DFT results

Crystal  Symmetry  Case  Method  Remark  Result
MnFeS3  P2_1/m, No. 11  (010) surface plane, 4.8 Å film  r²SCAN  -  magnetic moment 1.4 μB per atom
Ir3RhIn4  I4/mmm, No. 139  (100) surface plane, 9.1 Å film  HSE  doubtful: it includes the strain energy of another functional's geometry  specific surface energy 1.2 J/m2
In2AuCoSb2  R-3m, No. 166  (11-20) surface plane, 6.7 Å film  HSE  -  electronic DOS in a window of about ±0.2 eV centered on the Fermi energy 0.316 states/eV per atom
TiCl2  Fmm2, No. 42  isolated sheet, 3 layers  HSE06+D3  -  calculated direct gap Eg,dir 1.630 eV
Sc6TeS4  C2/m, No. 12  -  r2SCAN+SOC  doubtful: the cell and its end members may not have kept one structure  ΔE_mix vs. C2/m Sc6S5 and C2/m Sc6Te5 24.20 meV/atom
SrNiAl2  R-3m  -  MACE-MPA-0 (machine-learned potential)  -  stiffness matrix element C44 21.56 GPa; Poisson's ratio (Voigt–Reuss–Hill average) 0.268; longitudinal sound speed in the polycrystalline material 5.331 km s⁻¹; isotropic aggregate VS 3.003 km s⁻¹; Debye temperature ΘD from the average sound velocity 352.2 K
PrZnSbO  P4/nmm, No. 129  (101) surface plane, 3.7 Å film  GGA-PBEsol  -  largest local spin magnetic moment μ_spin 1.913 μ_B
AuCu2Zn  Pmmm, No. 47  (110) surface plane, 13.1 Å film  HSE  -  electron work function 4.8 eV